Computed values

According to r²SCAN, ErNi4As2 (P42/mnm) has an electron phonon coupling lambda of 0.25, a three lowest branches share of lambda of 11 %, a superconducting temperature without 4f moments of 0.00 K, a superconducting temperature anisotropic without 4f moments of 0.00 K, a Sommerfeld coefficient with phonon enhancement of 12 mJ/(K² mol of formula units) and a states of both spins at Fermi level of 0.59 per eV per atom.
According to r²SCAN+U, NiInF6 (P-1) (at 600 K) has a lattice thermal conductivity within one 100 nm grain (a) of 2.0 W/(m K), a lattice thermal conductivity within one 100 nm grain (b) of 2.2 W/(m K) and a lattice thermal conductivity within one 100 nm grain (c) of 2.4 W/(m K).
According to r²SCAN, Ba2Y3Si2O8F5 (Pba2, orthorhombic) (at 600 kelvin) has a lattice thermal conductivity (a) of 1.2 W/(m K), a lattice thermal conductivity (b) of 1.2 W/(m K) and a lattice thermal conductivity (c) of 0.93 W/(m K).
According to r²SCAN, LaCu2ScO2Se2 (P4mm) (remark: signs depend on the cell's orientation) has an electrons' part of the Pockels coefficient (r51) of 1.78 pm/V, an electrons' part of the Pockels coefficient (r13) of 1.53 pm/V and an electrons' part of the Pockels coefficient (r33) of 0.33 pm/V.